Calculated properties

Crystal & Case & Method & Remark & Result \\
\hline
As_2O≡Ga• centre near the interface of Al$_{2}$O$_{3}$ on Ga-terminated GaAs(001) & 0.5 Å into the GaAs from interface 2, the lower cation-terminated (001) face of GaAs against Al2O3, total charge 0, reaction: Ga• + H2O → Ga-OH + H & RPBE & one path at one site in one model; the released atom ends up bonded, not free; not checked against measurements & transition-state energy, E$_{TS}$, with the bare neutral dangling bond and H$_{2}$O in the gas phase as the energy zero 1.26 eV \\
Si_2O≡Si dangling bond near the Si(001)/HfO$_{2}$ interface & 0.4 Å into the Si from interface 1, the upper (001) face of Si against HfO2, total charge 0, reaction: Si• + H2O → Si-OH + H & LC-ωPBE & one path at one site in one model; the released atom ends up bonded, not free; an end point may not be fully relaxed; more than one step, with one saddle converged; not checked against measurements & transition-state energy, E$_{TS}$, with the bare neutral dangling bond and H$_{2}$O in the gas phase as the energy zero 0.49 eV \\
Ge dangling bond bonded to two O atoms and one Ge atom near the interface between GeO$_{2}$ and Ge(001) in model 2 & 1.1 Å into the amorphous GeO2 from interface 1, total charge 0, reaction: Ge• + H2O → Ge-OH + H & HISS & one path at one site in one model; the released atom ends up bonded, not free; an end point may not be fully relaxed; may include a change elsewhere in the stack; more than one step, with one saddle converged; not checked against measurements & transition-state energy, E$_{TS}$, with the bare neutral dangling bond and H$_{2}$O in the gas phase as the energy zero 1.39 eV \\
(001) silicon with a Si$_{2}$N$_{2}$O overlayer & Si dangling bond (backed by three Si, a centre of the Pb family) near the interface, 0.8 Å into the Si from interface 1, total charge 0, reaction: Si• + H2O → Si-OH + H & hybrid DFT (HSE06) & one path at one site in one model; the bonds that change differ from those named; the released atom ends up bonded, not free; not checked against measurements & transition-state energy, E$_{TS}$, with the bare neutral dangling bond and H$_{2}$O in the gas phase as the energy zero 1.23 eV \\
Si dangling bond (backed by two O and one Ge) near the interface of SiO2 on Ge(001) & 1.1 Å into the amorphous SiO2 from interface 2, total charge 0, reaction: Si• + H2O → Si-OH + H & r2SCAN+rVV10 & one path at one site in one model; the released atom ends up bonded, not free; more than one step, with one saddle converged; not checked against measurements & transition-state energy, E$_{TS}$, with the bare neutral dangling bond and H$_{2}$O in the gas phase as the energy zero -0.14 eV \\
unsaturated bond on a Si atom bonded to three other Si atoms, close to the interface of Al$_{2}$O$_{3}$ on Si(001) & 0.5 Å into the Si from interface 2, the lower (001) face of Si against Al2O3, total charge 0, reaction: Si• + H2O → Si-OH + H & hybrid DFT (HSE06) & one path at one site in one model; the released atom ends up bonded, not free; an end point may not be fully relaxed; not checked against measurements & transition-state energy, E$_{TS}$, with the bare neutral dangling bond and H$_{2}$O in the gas phase as the energy zero 0.92 eV \\
SiO2 on Si(110) & Si dangling bond (backed by three Si, a centre of the Pb family) near the interface, 0.9 Å into the Si from interface 1, total charge 0, reaction: Si• + H2O → Si-OH + H & hybrid DFT (HSE06) & one path at one site in one model; the bonds that change differ from those named; the released atom ends up bonded, not free; not checked against measurements & transition-state energy, E$_{TS}$, with the bare neutral dangling bond and H$_{2}$O in the gas phase as the energy zero 0.95 eV; E$_{FS}$ − E(DB⁰) − E(H$_{2}$O, gas) -0.01 eV \\
Ga DB backed by three N atoms near the interface of Si$_{3}$N$_{4}$ with the polar faces of GaN & 0.6 Å into the GaN from interface 1, the Ga face, (0001), of GaN against Si3N4, total charge 0, reaction: Ga• + H2O → Ga-OH + H & LC-ωPBE & one path at one site in one model; the bonds that change differ from those named; the released atom ends up bonded, not free; not checked against measurements & transition-state energy, E$_{TS}$, with the bare neutral dangling bond and H$_{2}$O in the gas phase as the energy zero 0.76 eV \\
a Si dangling bond (backed by two Si and one O) near the interface of SiO2 on Si0.75Ge0.25(001) strained to Si & 0.7 Å into the Si0.75Ge0.25 from interface 2, total charge 0, reaction: Si• + H2O → Si-OH + H & LC-ωPBE & one path at one site in one model; the released atom ends up bonded, not free; an end point may not be fully relaxed; more than one step, with one saddle converged; not checked against measurements & transition-state energy, E$_{TS}$, with the bare neutral dangling bond and H$_{2}$O in the gas phase as the energy zero 1.24 eV \\
As dangling bond with one As, one Ga and one In back-bond near the Al$_{2}$O$_{3}$/As-terminated In$_{0.5}$Ga$_{0.5}$As(001) interface & 1.4 Å into the In0.5Ga0.5As from interface 2, the lower As-terminated (001) face of In0.5Ga0.5As against Al2O3, total charge 0, reaction: among the atoms of As• + H2O, a step that breaks O-H and forms As-H & r2SCAN+rVV10 & one path at one site in one model; a more direct path may be much lower; not checked against measurements & transition-state energy, E$_{TS}$, with the bare neutral dangling bond and H$_{2}$O in the gas phase as the energy zero -0.94 eV \\